Y4Ru3Ni, slab cut parallel to the (100) plane, ~7 Å thick ({110} of the parent cubic lattice), outermost Ni replaced by Pt; GGA-PBEsol; average nearest-neighbour interatomic distance 2.824 Å; out-of-plane distance between the outermost atoms 4.894 Å; nearest-neighbour distance from a substitution site to the rest of the slab 2.833 Å
Ti3Ru4Al(100) (space group I4/mmm), 10.7 Å thick; r2SCAN meta-GGA; electron work function 4.55 eV
keatite (silicon dioxide), substitutional Yb on the Si site (site 1 of 2), 1 of 12 replaced; GGA-PBEsol; length of lattice vector a 7.634 Å; unit cell dimension c 8.907 Å; average distance from the impurity site to the 4 nearest atoms 2.036 Å; relative variation of the volume per atom 1.212 %
HfAu4Ga (space group Cmmm); GGA-PBEsol; compression modulus 158 GPa
La2Y3 (space group R-3m); GGA-PBEsol; compression modulus 37 GPa
W3B (space group Cmcm), neutral H interstitial, 24 atoms/cell; GGA-PBEsol; mean density of states in a window of roughly ±0.4 eV centred on E_F 0.493 states/eV per atom
IrRh4, (110) film, about 8 Å thick ({210} on the underlying cubic axes), with Cu for the outermost Rh; HSE06 hybrid DFT; mean density of states in a window of roughly ±0.2 eV centred on E_F 0.764 states/eV per atom
TlCdInBr6, slab cut parallel to the (11-20) plane, ~10 Å thick, outermost Br replaced by I; GGA-PBEsol; ionization potential (IP) 6.56 eV
SrCaPd2O6 (space group Amm2); r2SCAN meta-GGA; cell volume per atom 11.8 Å3/atom
Ti2Pt3Cu3 (space group R32); HSE06 hybrid DFT; mean density of states in a window of roughly ±0.4 eV centred on E_F 0.297 states/eV per atom
MgHgTe2 (space group P-4m2), neutral Li interstitial, 32 atoms/cell; HSE06 hybrid DFT; calculated max. energy gap near E_F 1.296 eV; calculated gap between the highest occupied and lowest unoccupied levels 0.000 eV
BaAl2Ge2 (space group I4/mmm); vdW-DF-cx; mean density of states in a window of roughly ±0.2 eV centred on E_F 0.226 states/eV per atom
Pt3Ag (space group R-3m), (11-20) surface, 4.1 Å film; r2SCAN+SOC (remark: doubtful: it includes the strain energy of another functional's geometry); E_surf 1.93 J/m²
YCoAl5 (space group P4/mmm); HSE06 hybrid DFT; compression modulus 100 GPa
BaSn3O4 (space group P-62c), substitutional Li on the Sn site, 1 of 12 replaced; GGA-PBEsol; energy of substitution 0.25 eV
SrAu2Ag2 (space group I4/mmm), substitutional Pd on the Ag site, 1 of 10 replaced; HSE06 hybrid DFT; mean density of states in a window of roughly ±0.4 eV centred on E_F 0.267 states/eV per atom
Pt3B (space group P6322); HSE06 hybrid DFT; mean density of states in a window of roughly ±0.4 eV centred on E_F 0.257 states/eV per atom
CdHg2S3 (space group Cm), neutral antisite Hg on the Cd sublattice, 30 atoms per supercell, pure elements as reference; BEEF-vdW (remark: doubtful: it includes the strain energy of another functional's geometry); formation enthalpy 1.33 eV
Pb2CdSe2Te (space group Immm); r2SCAN meta-GGA; cell volume per atom 28.9 Å3/atom
Rh2AgGa2(100) (space group P4/mbm), 14.2 Å thick; optPBE-vdW; electron work function 4.66 eV
D022 niobium trialuminide, substitutional Re on the Nb site, 1 of 9 replaced; r2SCAN+rVV10; mean density of states in a window of roughly ±0.4 eV centred on E_F 0.212 states/eV per atom
CuPbAsO4 (space group P-1), neutral antisite Cu on the Pb sublattice, 28 atoms/cell; GGA-PBEsol; calculated max. energy gap near E_F 1.809 eV; calculated gap between the highest occupied and lowest unoccupied levels 0.033 eV
KGdTe2(11-20) (space group R-3m), 8.9 Å thick; HSE06 hybrid DFT; ionization potential (IP) 4.94 eV
Hf2CrB6 (space group P6/mmm); SevenNet-0 (machine-learned potential); formation enthalpy -0.79 eV atom⁻¹